{"formula": "trigonal C5 Mo2 Ta1 W2", "sg": "P3m1", "case": "sheared by +4.5% between the [0001] and [1-100] axes", "xc": "r²SCAN+SOC", "DOS within ~0.4 eV of EF [states/eV per atom]": 0.275}
{"formula": "Mo3ReS8", "sg": "Imm2", "case": "-1.5% uniaxial strain along [100]", "xc": "GFN1-xTB (tight binding)", "remark": "doubtful: it relaxed to a cell whose proportions differ from the given one's by over 8%", "DOS within ~0.4 eV of EF [states/eV per atom]": 0.235, "E_strain [meV per atom]": 1.353, "tension-positive uniaxial stress [GPa]": -1.667}
{"formula": "Co3NiSi8", "sg": "Pm-3m", "xc": "WC", "DOS within ~0.4 eV of EF [states/eV per atom]": 0.304}
{"formula": "MoReS2Te2", "sg": "Imm2", "case": "+2% biaxial strain in the (010) plane", "xc": "DFT-r2SCAN", "DOS within ~0.4 eV of EF [states/eV per atom]": 0.401, "E_strain [meV per atom]": 6.907, "average in-plane stress (tensile positive) [GPa]": 2.308}
{"formula": "trigonal Hf3 Se7 Ta1 Te1", "sg": "P3m1", "case": "[0001] axis strained uniaxially by -1.5%", "xc": "DFT-PBE", "DOS within ~0.4 eV of EF [states/eV per atom]": 0.281}
{"formula": "monoclinic Al5 B1 N3 P3", "sg": "Cm", "case": "pressure: 3 GPa", "xc": "DFT-PBE", "DOS within ~0.4 eV of EF [states/eV per atom]": 0.073}
{"formula": "tetragonal Br6 Cs2 Ge1 Hg1", "sg": "P4/mmm", "xc": "DFT-PBE", "remark": "doubtful", "DOS within ~0.4 eV of EF [states/eV per atom]": 0.071}
{"formula": "rhombohedral Au2 F1 O3", "sg": "R-3m", "xc": "WC", "remark": "doubtful", "DOS within ~0.4 eV of EF [states/eV per atom]": 0.944}
{"formula": "hexagonal Mo1 Se8 V1 W2", "sg": "P-6m2", "xc": "DFT (LDA)", "DOS within ~0.4 eV of EF [states/eV per atom]": 0.224, "spin polarisation near the Fermi level [%]": -8.78, "maximum atom-resolved spin moment [μB]": 0.452}
{"formula": "Pt2SSe3", "sg": "P21/m", "case": "-0.5% uniaxial strain along [001]", "xc": "PBE+D3(BJ)", "DOS within ~0.4 eV of EF [states/eV per atom]": 0.220, "E_strain [meV per atom]": 0.209, "tension-positive uniaxial stress [GPa]": -0.675}
{"formula": "monoclinic S4 Sn3 Te4 Ti1", "sg": "C2/m", "case": "sheared by +5.4% between the [100] and [010] axes", "xc": "LAK", "DOS within ~0.4 eV of EF [states/eV per atom]": 0.320}
{"formula": "rhombohedral C5 Ti8", "sg": "R-3m", "xc": "DFT-PBEsol", "remark": "doubtful: the average over energy may be far from the value at the Fermi level itself, and can even change the other way", "DOS within ~0.4 eV of EF [states/eV per atom]": 0.490}
{"formula": "Ti3WSi8", "sg": "Amm2", "xc": "DFT-PBEsol", "DOS within ~0.4 eV of EF [states/eV per atom]": 0.410}
{"formula": "GeGa2Sb2Te7", "sg": "P3m1", "xc": "rev-vdW-DF2", "DOS within ~0.4 eV of EF [states/eV per atom]": 0.392}
{"formula": "ZrTi3Si8", "sg": "Amm2", "xc": "DFT-PBEsol", "DOS within ~0.4 eV of EF [states/eV per atom]": 0.285}
{"formula": "orthorhombic Hf1 N3 Zr2", "sg": "Cmcm", "xc": "DFT-PBEsol", "DOS within ~0.4 eV of EF [states/eV per atom]": 0.310}
{"formula": "Sr2RuSnO6", "sg": "I4/m", "xc": "DFT-PBEsol", "DOS within ~0.4 eV of EF [states/eV per atom]": 0.364, "spin polarisation near the Fermi level [%]": -81.16, "maximum atom-resolved spin moment [μB]": 1.376}
{"formula": "orthorhombic Cr1 O4 W1", "sg": "Immm", "case": "sheared by +4.5% between the [001] and [010] axes", "xc": "DFT-PBE", "DOS within ~0.4 eV of EF [states/eV per atom]": 0.194, "maximum atom-resolved spin moment [μB]": 2.678, "E_strain [meV per atom]": 26.29, "shear stress τ [GPa]": 4.618}
{"formula": "monoclinic ordered PtS0.25SeTe0.75", "sg": "Pm", "case": "sheared by +2.4% between the [010] and [001] axes", "xc": "PBE+D3(BJ)", "remark": "doubtful", "DOS within ~0.4 eV of EF [states/eV per atom]": 0.311}
{"formula": "LaIr3GeSi", "sg": "P63/mmc", "xc": "DFT-r2SCAN", "DOS within ~0.4 eV of EF [states/eV per atom]": 0.274}
{"formula": "orthorhombic Hf1 Mo1 Si1", "sg": "Pnma", "case": "(001) plane strained biaxially by +4.5%, remaining dimensions unchanged", "xc": "DFT-PBEsol", "remark": "doubtful: the average over energy may be far from the value at the Fermi level itself, and can even change the other way", "DOS within ~0.4 eV of EF [states/eV per atom]": 0.473}
{"formula": "monoclinic C1 N1 Zr2", "sg": "C2/m", "case": "[010] axis strained uniaxially by -0.8%", "xc": "DFT (LDA)", "DOS within ~0.4 eV of EF [states/eV per atom]": 0.286, "E_strain [meV per atom]": 1.052, "tension-positive uniaxial stress [GPa]": -3.311}
{"formula": "trigonal Ge1 O2 Zn1", "sg": "P3m1", "case": "pressure: 10 GPa", "xc": "DFT-PBE", "remark": "doubtful", "DOS within ~0.4 eV of EF [states/eV per atom]": 0.180}
{"formula": "Ni2Ge", "sg": "Pnma", "case": "-1.5% biaxial strain in the (001) plane", "xc": "DFT (LDA)", "DOS within ~0.4 eV of EF [states/eV per atom]": 0.494}
{"formula": "trigonal ordered W0.5Mo0.5Al5", "sg": "P312", "case": "uniaxial [11-20] strain of -1.5%, laterally clamped", "xc": "DFT-PBE", "DOS within ~0.4 eV of EF [states/eV per atom]": 0.184, "E_strain [meV per atom]": 2.801, "tension-positive uniaxial stress [GPa]": -3.854}
{"formula": "orthorhombic Ag1 Co2 Cu1 Nb2", "sg": "Pmma", "xc": "WC", "DOS within ~0.4 eV of EF [states/eV per atom]": 1.288, "spin polarisation near the Fermi level [%]": -2.92, "maximum atom-resolved spin moment [μB]": 0.534}
{"formula": "trigonal C1 N7 Nb8", "sg": "P-3m1", "case": "sheared by +4.5% between the [1-100] and [0001] axes", "xc": "WC", "DOS within ~0.4 eV of EF [states/eV per atom]": 0.280}
{"formula": "tetragonal IrV", "xc": "DFT (LDA)", "DOS within ~0.4 eV of EF [states/eV per atom]": 1.064}
{"formula": "hexagonal Ir11 Ni1", "sg": "P-6m2", "case": "pressure: 4 GPa", "xc": "optB88-vdW", "DOS within ~0.4 eV of EF [states/eV per atom]": 1.282}
{"formula": "monoclinic Co1 Ni1 Pt6 Si8", "sg": "Cm", "xc": "DFT-PBE", "DOS within ~0.4 eV of EF [states/eV per atom]": 0.270}
{"formula": "NbMoN2", "sg": "Cm", "case": "+2% biaxial strain in the (001) plane", "xc": "DFT-PBEsol", "DOS within ~0.4 eV of EF [states/eV per atom]": 0.390, "E_strain [meV per atom]": 17.56, "average in-plane stress (tensile positive) [GPa]": 13.88}
{"formula": "trigonal As1 B3 Ga3 N5", "sg": "P3m1", "xc": "DFT (LDA)", "DOS within ~0.4 eV of EF [states/eV per atom]": 0.107}